Calculated properties

At the r2SCAN meta-GGA level, Ho5O4(TeO3)2Cl3 (C2/m) (remark: 4f levels left out) shows a theoretical energy gap of 3.96 eV.
At the HSE06 hybrid DFT level, BiCu6O8Br (Fm-3m, #225) shows a theoretical energy gap of 1.04 eV.
At the HSE06 hybrid DFT level, MnGa2F6 (C2/c) shows a theoretical energy gap of 5.38 eV.
At the HSE06 hybrid DFT level, CsBa2Cr2F11 (I4/mmm, #139) shows a theoretical energy gap of 5.89 eV.